DFT results

compound  system  functional  remark  apparent activation energy relative to the separated reactants [eV]  activation energy E_a referenced to the adsorbed state [eV]
a-SiO2 with an OH site density of 4.1 sites/nm²  reaction O-H* + Hf(OtBu)4 → O-Hf(OtBu)3* + tBuOH (Hf(OtBu)4 = tetrakis(tert-butoxo)hafnium) at a full inhibitor layer of butylphosphonic acid (bound by BuPO3H2 + OH* → PC4H10O3* + H2O; 3.4 per nm²), less one molecule per cell,, slab cell with a surface area of 1.45 nm²  r2SCAN+rVV10  not checked against measurements; from a constrained structure, not a true saddle; one patch of a glass that a learned potential made; the slab has a lower form  0.64  1.85